## Co2Pt3Ni in P-3m1, (0001) surface, 6.4 Å thick
r²SCAN+rVV10 results
net spin moment: 0.98 μB per atom

## Ge2ZrF8 in C2/m, sheet, 1 layer
HSE results
remark: doubtful: it includes the strain energy of another functional's geometry
formation energy from the elements: -2.89 eV/atom

## Sr2CaAg6 in P6/mmm, (10-10) surface, 7.1 Å thick
r²SCAN results
remark: doubtful
vacuum work function: 3.36 eV

## aluminium oxide in Cmc2_1, (100) surface, 9.7 Å thick
optB88-vdW results
conduction band minimum below the vacuum level: 6.31 eV
measured: Al2O3 (phase not stated): electron affinity 1.92 eV

## Mg2YPd4Al in R-3m
HSE results
computed energy band gap: 0.00 eV

## TaNb7N5 in Amm2, neutral missing niobium atom (site 1 of 4), 26-atom supercell, referenced to the pure elements
r²SCAN+SOC results
remark: doubtful: it includes the strain energy of another functional's geometry
defect formation energy: 2.57 eV

## RbScTe2 in P6_3/mmc, neutral rubidium self-interstitial, supercell of 32 atoms
r²SCAN results
remark: doubtful
total magnetization of the cell: 0.328 μB
max. atomic spin moment ms: 0.031 μB

## TiAl in R-3m, (0001) surface, 9.1 Å film
v2-sregTM results
electronic DOS in a window of about ±0.2 eV centered on the Fermi energy: 0.450 states/eV per atom

## Na2TlNbO4 in I-42m
r²SCAN results
hole conductivity effective mass (directional harmonic mean): 1.912 m₀

## LaNiGe2 in Cmcm, (001) surface, 8.4 Å thick
DFT-LDA results
vacuum work function: 4.07 eV

## FeSi4As4 in P1
HSE results
average volume per atom: 17.8 Å3/atom

## Rh3S8 in R-3, phosphorus substituting for sulfur (4-fold site), substituted fraction x = 1/24
r²SCAN results
electronic DOS in a window of about ±0.4 eV centered on the Fermi energy: 0.304 states/eV per atom